Simulation summary

Within r²SCAN, a film with its surfaces parallel to the (110) planes of Fr2Se (t ≈ 15 Å, outermost Fr atoms replaced with Rb) is found to have an ionization potential of 3.49 eV.
Within HSE12s, RuCo2Ni2Al5 (P4mm) is found to have a computed Eg of 0.00 eV.